rock-salt MgO co-substituted with 2 Al at Mg sites and 2 N at O sites in 16 formula units (lowest arrangement found, stress-free, space group Fmmm) was studied in r2SCAN+rVV10 (remark: not checked against measurements), where its N-projected weight of the conduction band edge equals 0.07.